Calculated properties

the aqueous reaction CH3C(O)OOH + SiF2(OH)(GeH3) → CH3COOH + SiF2(OH)(OGeH3), undissociated molecules at 1 mol/L in pure water, no explicit solvent
functional: LC-ωPBE-D3(BJ)/SMD//B3LYP-D4
remark: checked against only a few measurements
ΔrG(25 °C): -469.4 kJ/mol

process S(O)2(OH)(OOH) + SiH(GeH3)3 → H2SO4 + SiH(GeH3)2(OGeH3) in the aqueous phase, pure water as a continuum only, non-dissociated solutes at 1 mol/L
functional: ωB97M-V/C-PCM//B3LYP-D4
remark: checked against only a few measurements
ΔrG(25 °C): -426.7 kJ/mol

process H2O2 + GeF3(NH2) → NH3 + GeF3(OOH) in the aqueous phase, pure water as a continuum only, non-dissociated solutes at 1 mol/L
functional: PBE0-D3(BJ)/SMD//B3LYP-D4
remark: checked against only a few measurements
ΔrG(25 °C): 35.5 kJ/mol

the aqueous reaction NH2OH + Ge(OH)(SiH3)3 → Ge(OH)(ONH2)(SiH3)2 + SiH4, undissociated molecules at 1 mol/L in pure water, no explicit solvent
functional: LC-ωPBE-D3(BJ)/SMD//B3LYP-D4
remark: checked against only a few measurements
ΔrG(25 °C): -9.0 kJ/mol

process SiF3(SiH2SiH3) + H2O2 → SiF3(OSiH2SiH3) + H2O in the aqueous phase, pure water as a continuum only, non-dissociated solutes at 1 mol/L
functional: r²SCAN-D4/SMD//B3LYP-D4
remark: checked against only a few measurements
ΔrG(25 °C): -517.0 kJ/mol

the aqueous reaction HF + Sn(OH)3(OSnF3) → SnF4 + Sn(OH)4, undissociated molecules at 1 mol/L in pure water, no explicit solvent
functional: ωB97M-V/SMD//B3LYP-D4
remark: checked against only a few measurements; the continuum hydrates HF too weakly
ΔrG(25 °C): -8.6 kJ/mol
electronic energy difference ΔEel (products minus reactants): 4.5 kJ/mol

process H2O2 + Ge(OH)3(NHGeF3) → GeF3(OOH) + Ge(OH)3(NH2) in the aqueous phase, pure water as a continuum only, non-dissociated solutes at 1 mol/L
functional: r²SCAN-D4/SMD//B3LYP-D4
remark: checked against only a few measurements
ΔrG(25 °C): 22.7 kJ/mol

aqueous reaction H2O + C6H10O3Si2 (SMILES O[Si](O)(O[SiH3])c1ccccc1) → SiH3(OH) + C6H8O3Si (SMILES O[Si](O)(O)c1ccccc1), pure water as a continuum only, non-dissociated solutes at 1 mol/L
functional: ωB97M-V/SMD//B3LYP-D4
remark: checked against only a few measurements
ΔrG(25 °C): 5.7 kJ/mol
electronic energy difference ΔEel (products minus reactants): 20.5 kJ/mol

process HF + Si(OH)2(OSiH3)(CH2CH2CH2NH2) → SiF(OH)2(CH2CH2CH2NH2) + SiH3(OH) in the aqueous phase, pure water as a continuum only, non-dissociated solutes at 1 mol/L
functional: r²SCAN-D4/SMD//B3LYP-D4
remark: checked against only a few measurements; the continuum hydrates HF too weakly
ΔrG(25 °C): -37.7 kJ/mol

the aqueous reaction H3PO4 + Sc(OH)2(NHScCl2(H2O))(H2O) → ScCl2(OP(O)(OH)2)(H2O) + Sc(OH)2(NH2)(H2O), undissociated molecules at 1 mol/L in pure water, no explicit solvent
functional: DLPNO-CCSD(T)/CBS//B3LYP-D4 plus ωB97M-V/SMD solvation
remark: checked against only a few measurements
ΔrG(25 °C): -76.6 kJ/mol

process HF + SiF3(SiH2PH2) → SiF4 + SiH3(PH2) in the aqueous phase, pure water as a continuum only, non-dissociated solutes at 1 mol/L
functional: r²SCAN-D4/SMD//B3LYP-D4
remark: checked against only a few measurements; the continuum hydrates HF too weakly
ΔrG(25 °C): -130.8 kJ/mol

aqueous-phase process Si(OH)3(OCH2CH3) + H3PO4 → CH3CH2OH + Si(OH)3(OP(O)(OH)2), pure water as a continuum only, non-dissociated solutes at 1 mol/L
functional: DLPNO-CCSD(T)/CBS//B3LYP-D4 plus ωB97M-V/SMD solvation
remark: checked against only a few measurements
ΔrG(25 °C): -2.9 kJ/mol

the aqueous reaction HOCl + GeH(GeH3)3 → HCl + GeH(GeH3)2(OGeH3), undissociated molecules at 1 mol/L in pure water, no explicit solvent
functional: DLPNO-CCSD(T)/CBS//B3LYP-D4 plus ωB97M-V/SMD solvation
remark: checked against only a few measurements
ΔrG(25 °C): -250.3 kJ/mol

process H2O + Si(OH)2(CF3)(OSiH3) → SiH3(OH) + Si(OH)3(CF3) in the aqueous phase, pure water as a continuum only, non-dissociated solutes at 1 mol/L
functional: PBE0-D3(BJ)/SMD//B3LYP-D4
remark: checked against only a few measurements
ΔrG(25 °C): 3.3 kJ/mol

process CH3C(O)OOH + Si(OH)3(SiH2CH3) → CH3COOH + Si(OH)3(OSiH2CH3) in the aqueous phase, pure water as a continuum only, non-dissociated solutes at 1 mol/L
functional: r²SCAN-D4/SMD//B3LYP-D4
remark: checked against only a few measurements
ΔrG(25 °C): -543.9 kJ/mol

the aqueous reaction HF + GeF(OH)(GeH3)2 → GeH4 + GeF2(OH)(GeH3), undissociated molecules at 1 mol/L in pure water, no explicit solvent
functional: ωB97M-V/SMD//B3LYP-D4
remark: checked against only a few measurements; the continuum hydrates HF too weakly
ΔrG(25 °C): -52.9 kJ/mol
electronic energy difference ΔEel (products minus reactants): -40.6 kJ/mol

aqueous conversion of SiF3(Si(GeH3)(SiH3)2) + H2O2 into SiF3(OSi(GeH3)(SiH3)2) + H2O, pure water as a continuum only, non-dissociated solutes at 1 mol/L
functional: ωB97M-V/SMD//B3LYP-D4
remark: checked against only a few measurements
ΔrG(25 °C): -497.8 kJ/mol
electronic energy difference ΔEel (products minus reactants): -512.6 kJ/mol